DFT results

Ag₄Cu₅ (P3m1); EAM (force field); K_0 111 GPa
NaSr₂O₆I (Fm-3m); MACE-MPA-0 (machine-learned potential); K_0 80 GPa